## otherwise hydrogen-terminated Si(110) surface, band of the wag of SiH2 bonded to Cl and Ge (one mode per cell) at the reacting site after the step SiH2Cl2(g) → SiH2Cl* + Cl* (at two bonded surface atoms (bare Ge and bare Ge)), 1.3 nm² surface cell
DFT-PBEsol results
remark: not checked against measurements; the product may have lower forms; rough, from few k-points
infrared intensity per cell, sum of the two in-plane polarizations: 57 km/mol